Computed values

formula & case & functional & remark & result \\
\hline
2H-MoSe2 & point defect B_Mo & r2SCAN+rVV10 with HSE06 band edges & not converged with the cell's size; a lower state may be missing; a charge may not be stable; this method missed its lab check & transition level above valence band (+1/0) 0.06 eV; transition level below conduction band (+1/0) 1.33 eV \\
an isolated pair of neutral Cl and Y atoms & lowest electronic state found, relative to the separate atoms & scalar-relativistic PBE0 & not checked against measurements & interaction energy (0.2 Å apart) 11977.8 eV; interaction energy (0.25 Å apart) 7327.3 eV; interaction energy (0.3 Å apart) 4791.6 eV; interaction energy (0.35 Å apart) 3324.5 eV; interaction energy (0.4 Å apart) 2397.8 eV; interaction energy (0.45 Å apart) 1716.7 eV \\